DFT results

SnGeSc4Te8 (space group C222), +2% biaxial strain in the (001) plane by DFT-PBE -> cell length a 8.614 Å, unit cell dimension b 12.11 Å, lattice parameter c 8.331 Å, ρ_calc 5.321 g/cc, average distance from each atom to its closest neighbor 2.930 Å, d_min(Ge–first shell) 2.917 Å
HfSSe (space group P3m1), P3m1 order with 25% unlike pairs by PBE+D3(BJ) -> cell length a 3.659 Å, lattice parameter c 23.67 Å, ρ_calc 7.008 g/cc, average distance from each atom to its closest neighbor 2.590 Å